Simulation summary

When the reaction O-Mo(NMe2)3* → O-MoH(NMe2)2* + MeN=CH2 (β-hydride elimination; following O-H* + Mo(NMe2)4 → O-Mo(NMe2)3* + HNMe2; the grafted Mo is bonded to one O of the surface) on α-cristobalite SiO2(101) with 4.9 single silanols per nm² (1.63 nm² cell) is calculated with HSE06-D3(BJ)//r2SCAN+rVV10 (remark: not checked against measurements; a structure isn't fully relaxed), the reaction energy (to the separated products) is 2.15 eV and the desorption energy of the gaseous product is 1.22 eV.

When Cl on C's site next to interstitial H in 4H-SiC in P63mc (4H polytype, charge +1, spin 1/2, on the quasi-cubic site of C, about C1 symmetry, nucleus: Si with 3 C at 1.83 Å, 1 Cl at 2.51 Å and 2 Si at 2.61 to 2.62 Å, with the most spin) is calculated with PBEsol on HSE06 geometries (remark: the isotropic part lacks core polarization), the isotropic ²⁹Si hyperfine coupling a is -101 MHz and the axial ²⁹Si hyperfine coupling b (A∥ = a + 2b) is -41.2 MHz.

We ran rev-vdW-DF2 on r2SCAN+rVV10 geometries on the reaction Si-Si + NH3 → Si-NH2 + H-Si of one molecule with one Si-Si bond in hydrogenated amorphous silicon carbide (a-SiC:H, 42 at.% H, Si$_{40}$C$_{44}$H$_{60}$ cell) (on average for 3 bonds taken as representative) (remark: the same calculation in r2SCAN+rVV10 missed its lab check on reaction energies; the glass is a bond-switching model; many such bonds gave no path; at some sites the attacked bond doesn't fully break) and found that its reaction energy (from the free gas and the empty glass, negative if favourable) is 1.30 eV.

We ran r2SCAN-D4//ωB97X-D3(BJ) on the gas-phase dissociative ionization e⁻ + RuCpCl(CO) → RuCl(CO) + Cp⁺ + 2 e⁻ (remark: not checked against measurements; a ground state's spin is unsure) and found that its thermochemical threshold energy at 0 K is 12.22 eV.

When the reaction [C5H7O2]* + HfCl4 → Cl* + [C5H7O2]HfCl3 at a full inhibitor layer of acetylacetone (enol) (bound by Hacac + NH2* → C5H7O2* + NH3; 3.4 per nm²), less one molecule per cell, on amorphous Si$_3$N$_4$, surface groups: 4.3 NH$_2$/nm² + 4.3 NH/nm² (slab cell with a surface area of 1.16 nm²) is calculated with rev-vdW-DF2//r2SCAN+rVV10 (remark: not checked against measurements; an unconfirmed saddle; its edge-sharing tetrahedra may be unusually reactive; one patch of a glass that a learned potential made; the slab has a lower form), the transition-state energy (relative to the separated reactants) is 0.63 eV and the activation barrier (from the adsorbed state) is 1.98 eV.

When a Zn atom (bonded to 4 O; 3.30 Å from the defect) at interstitial H (charge -1; as H on metal; nearest metals In at 1.9 Å, In at 2.0 Å, Zn at 3.1 Å, Zn at 3.3 Å and Zn at 3.5 Å) in amorphous In-Ga-Zn oxide (In:Ga:Zn = 2:1:2) is calculated with LAK on r2SCAN geometries (remark: such values missed their lab check; a learned potential made the glass; usually not the lowest form at this charge; includes a lasting rearrangement of the glass), the quadrupole coupling C_Q of ⁶⁷Zn is 24.5 MHz.

When H2O adsorbed on a full inhibitor layer of (diethylamino)trimethylsilane (bound by SiMe3(NEt2) + H* → SiC3H9* + C4H11N; 2.5 per nm²) on amorphous HfO2 with 6.7 OH per nm² (1.19 nm² cell, gas at 10 Pa) is calculated with transition-state theory on HSE06-D3(BJ)//r2SCAN+rVV10 (remark: r2SCAN+rVV10 missed its lab check on layers' densities and losses; one patch of a glass that a learned potential made), the log10 of the equilibrium fractional coverage by the intact molecule, ignoring reactions (250 °C) is -4.6.

When OH adsorbed on TiN(111) terminated by a complete O layer on the sites of the next N layer (adsorbed as the whole molecule, 1.08 per square nanometre) is calculated with vdW-DF2 (remark: not checked against measurements; an idealized termination; a bond of the surface opens), the adsorption energy (negative if bound) is -4.42 eV.

When interstitially incorporated K in amorphous SrTiO$_3$ (defect charge +1, energetically preferred site of each cell, arithmetic mean over cells) is calculated with DFT-r2SCAN (remark: this method missed its lab check; a learned potential made the glass), the distance from K to its nearest atom is 2.55 Å.

We ran HSE06-D3(BJ) on r2SCAN+rVV10 geometries on an antiparallel bilayer of SnS2 sliding from AbC AcB to AbC BaC stacking (at +4% biaxial strain, sites lettered from the bottom, anions in capitals) (remark: not checked against measurements) and found that its change in the electrostatic potential step (vacuum above minus below) is -26.4 mV and its switchable 2D polarization (half the magnitude of the change in the vertical dipole per area) is 0.117 pC/m.

We ran r2SCAN+rVV10//rev-vdW-DF2 on the (213) surface of Al3Ti in I4/mmm (outer planes as cut: Ti/Al/Al/Al at depths of 0.0/0.4/0.7/1.1 Å, axes: 3.8 × 3.8 × 8.6 Å) (remark: not checked against measurements) and found that its work function is 3.77 eV.

When the aqueous cleavage of the Ti-O bond of Ti(OH)3-OSi(OH)3 (a cluster model of a silicate of Ti) by acid hydrolysis with H3O⁺ (3 further explicit waters, etchant at 1 mol/L, hydrolysis) is calculated with B3LYP-D4/C-PCM (remark: this method missed its lab check; the metal has fewer neighbors than in many solids, so may react far more easily than its film; the metal may hold too few waters; ωB97M-V's barriers on metals are below measured ones; forms with a further bridge, which can be much lower, were left out), the Gibbs energy rise at 25 °C (between the two points that set ωB97M-V's barrier) is 35.8 kJ/mol.

We ran ωB97M-V//ωB97X-D3(BJ) on the gas-phase dissociative electron attachment e⁻ + RuF2Cl → RuF2⁻ + Cl (remark: not checked against measurements) and found that its thermochemical threshold energy at 0 K is 0.41 eV.

When the reaction [C6H6N]* + MoCp2H2 → H* + [C6H6N]MoH(C5H5)2 (MoCp2H2 = bis(cyclopentadienyl)dihydridomolybdenum) at a full inhibitor layer of aniline (bound by aniline + OH* → C6H6N* + H2O; 4.5 per nm²), less one molecule per cell, on amorphous Al2O3 with 7.2 OH per nm² (1.11 nm² cell) is calculated with r2SCAN+rVV10 (remark: not checked against measurements; one patch of a glass that a learned potential made; the slab has a lower form), the reaction energy (from the separated reactants to the separated products) is 1.66 eV.

When one impact of a neutral 15 eV Ar atom on Si(100)-(2×1), with one F on each dimer atom (incident along the normal, aimed at a point 0.1 Å from the highest atom, which is F, on a line that passes 0.11 Å from F 1.5 Å above the top and 0.60 Å from Si at the top, slab at 0 K, depths below the host's highest atom, negative above it) is calculated with r2SCAN molecular dynamics (remark: the total energy wasn't well conserved; one trajectory, not a mean), the gain in potential energy (at 441.6 fs) is 7.60 eV and the gain in potential energy (at 525.6 fs) is 6.81 eV.

When the gas-phase dissociative electron attachment e⁻ + SeMe2 → SeMe⁻ + CH3 is calculated with CCSD(T)//ωB97X-D3(BJ) (remark: not checked against measurements), the thermochemical threshold energy at 0 K is 0.89 eV.

When an O atom (bonded to 1 In and 3 Zn; 3.34 Å from the defect) at an O vacancy (charge +2; the missing O was bonded to 2 In and 1 Zn; nearest metals In at 2.2 Å, In at 2.4 Å, Zn at 2.6 Å, Zn at 3.7 Å and Zn at 3.7 Å) in a-InGaZnO$_4$ at a low density of 5.53 g/cm³ is calculated with DFT-r2SCAN (remark: such values missed their lab check; a learned potential made the glass; the sign means little, as η is near 1), the quadrupole coupling C_Q of ¹⁷O is -2.79 MHz and the field-gradient asymmetry η is 0.90.

We ran r2SCAN+rVV10 with PBEsol's Born charges and ε∞ on a TiO$_2$/SnO$_2$ superlattice (rutile phase, (100) stacking) (3 and 1 cation planes in turn, stress-free, space group P2, the ideal rutile cell's axes, single domain at 0 K and fixed strain) (remark: this method missed its lab check; functionals disagree on whether it's polar; the cell is polar, so this may be a frozen ferroelectric's response; undoped rutile TiO2 comes out much too soft) and found that its mean static permittivity is 228, its static permittivity normal to the layers is 40.5, its static permittivity along a is 40.5, its static permittivity along b is 64.1 and its static permittivity along c is 580.

When SrRh6As4 in P-6m2 (r2SCAN structure) is calculated with DFT-HSE06, the ballistic conductance per area (across the (0001) plane) is 0.414 ×10¹⁵ S/m², the ballistic conductance per area (across the (10-10) plane) is 0.380 ×10¹⁵ S/m², the ballistic conductance per area (across the (11-20) plane) is 0.389 ×10¹⁵ S/m² and the ballistic conductance per area (across the (10-11) plane) is 0.397 ×10¹⁵ S/m².

When polar orthorhombic (Pca2_1) Hf$_{0.5}$Zr$_{0.5}$O$_2$, Y on 6.25% of cation sites, compensating O vacancies on 1.56% of O sites, uncompensated O vacancies on 1.56% of O sites (fully relaxed, single Hf$_{15}$Zr$_{15}$Y$_2$O$_{62}$ SQS) is calculated with r2SCAN+rVV10, the density is 8.002 g/cm³ and the effective polar phonon frequency is 304 cm-1.

We ran DFT-r2SCAN on Ca and Ti co-doped wurtzite AlN (16.7% and 16.7% of cation sites, respectively) ((0001)-oriented film at +2% biaxial strain, single Al$_{32}$Ca$_8$Ti$_8$N$_{48}$ special quasirandom structure) (remark: the same calculation in r2SCAN+rVV10 missed its lab check) and found that its optical permittivity perpendicular to c is 5.19 and its optical permittivity along c is 5.38.

We ran r2SCAN-D4//ωB97X-D3(BJ) on the gas-phase ion-pair formation e⁻ + Hf(OMe)2 → Hf(OMe)⁺ + OCH3⁻ + e⁻ (remark: not checked against measurements) and found that its thermochemical threshold energy at 0 K is 9.53 eV.

We ran rev-vdW-DF2 on Ni(CO)$_4$(ads) on NiSi(111) with Ni/Si termination (remark: some starts fell apart, so it may be short-lived) and found that its zero-point energy change on adsorption is 0 eV, its net Bader charge on the adsorbate is -2.30 e, its work function change on adsorption (one adsorbate per 1.16 nm²) is 0.13 eV and its highest harmonic wavenumber of the adsorbate is 2069 cm-1.

We ran PBEsol on r2SCAN geometries on the recoil ejection of Al from the surface of bare RuAl(110) (kick along the outward normal to the Al atom, which has 6 Al-Ru and 4 Al-Al bonds to the surface and lies 0.01 Å below the highest atom, 1.00 nm² cell at 0 K) (remark: not checked against measurements) and found that its frozen-atom removal energy (to take neutral Al far away with every atom frozen) is 7.46 eV.

We ran r2SCAN+rVV10 on atomic F adsorbed on fluorinated anatase TiO2(001), with 4.7 terminal F per nm² (θ = 0.78 nm⁻²) (remark: distant slab atoms move, so it may depend on the cell's size; the real surface's reconstruction is left out) and found that its deformation energy of the surface is 2.40 eV, its interaction energy of the deformed adsorbate and surface is -4.46 eV, its nonlocal dispersion term of the adsorption energy is -0.13 eV, its zero-point energy change on adsorption is 0.06 eV and its highest harmonic wavenumber of the adsorbate is 732 cm-1.

We ran harmonic transition-state theory on r2SCAN+rVV10//rev-vdW-DF2 on CH$_3$C(C)CH* dissociation to CH$_3$C(C)C* + H* at the (111) surface of rhodium (remark: the same calculation in rev-vdW-DF2 missed its lab check on barriers; the slab's lower magnetic state isn't used) and found that its log10 of the forward rate constant in s⁻¹ (200 °C) is 6.6, its log10 of the forward rate constant in s⁻¹ (300 °C) is 7.8, its log10 of the forward rate constant in s⁻¹ (400 °C) is 8.6 and its log10 of the backward rate constant in s⁻¹ (300 °C, per site at unit coverages) is 8.2.

We ran ωB97X-D3(BJ) on gaseous AlCl2(OH2)⁻ (singlet, in loosely held pieces, anion of: aquadichloroaluminium) and found that its shortest Al-Cl distance is 2.288 Å and its Al-O distance is 4.379 Å.

We ran ωB97M-V//PBE0-D3(BJ) on the gas-phase reaction GeCpMe3 → GeMe3 + Cp (remark: not checked against measurements) and found that its bond dissociation enthalpy at 298 K is 270.8 kJ/mol, its Gibbs energy of reaction at 298 K and 1 bar is 215 kJ/mol, its Gibbs energy of reaction at 500 K and 1 bar is 176 kJ/mol and its Gibbs energy of reaction at 700 K and 1 bar is 137 kJ/mol.

We ran DFT-HSE06 on the C$_\text{O}$–Mg$_\text{Ga}$ center in monoclinic Ga$_2$O$_3$ (lowest-energy structure taken separately for each charge) (remark: the pair may not be bound; the supercell may bias an open shell's anisotropy; not checked against measurements) and found that its change in formation energy at a hydrostatic volume change of -1.5% (charge -2, Fermi level at the valence band top) is 232 meV, its change in formation energy at a hydrostatic volume change of +1.5% (charge -2, Fermi level at the valence band top) is -234 meV, its change in formation energy at -2% biaxial strain in the (001) plane (charge -2, Fermi level at the valence band top) is 428 meV, its change in formation energy at +2% biaxial strain in the (001) plane (charge -2, Fermi level at the valence band top) is -669 meV, its change in formation energy at -1% strain under uniaxial stress along [100] (charge -2, Fermi level at the valence band top) is 68 meV and its change in formation energy at +1% strain under uniaxial stress along [100] (charge -2, Fermi level at the valence band top) is -72 meV.

When Cl$_\text{C}$ in cubic diamond (C) (charge state +1) is calculated with DFT-PBEsol (remark: from a small supercell, whose images affect the defect strongly), the distance from Cl to C (the 3 nearest C) is 1.74 Å and the distance from Cl to C (the 4th nearest C) is 2.01 Å.

We ran ωB97X-D3(BJ) on gaseous SbOCl2⁻ (singlet, anion of: dichlorooxoantimony) and found that its harmonic wavenumber (mode 1 of 6 in ascending order) is 103 cm-1, its harmonic wavenumber (mode 2 of 6 in ascending order) is 177 cm-1, its harmonic wavenumber (mode 3 of 6 in ascending order) is 200 cm-1, its harmonic wavenumber (mode 4 of 6 in ascending order) is 279 cm-1, its harmonic wavenumber (mode 5 of 6 in ascending order) is 305 cm-1 and its harmonic wavenumber (mode 6 of 6 in ascending order) is 867 cm-1.

When SiBr$_3$N(CH$_3$)$_2$ on Si-terminated hexagonal MoSi$_2$(10$\bar{1}$1) is calculated with detailed balance with unit sticking on optB88-vdW//rev-vdW-DF2 (remark: the same calculation in rev-vdW-DF2 missed its lab check on binding energies), the log10 of the desorption rate constant in s⁻¹ (200 °C) is 9.4, the log10 of the desorption rate constant in s⁻¹ (300 °C) is 10.9 and the log10 of the desorption rate constant in s⁻¹ (400 °C) is 11.8.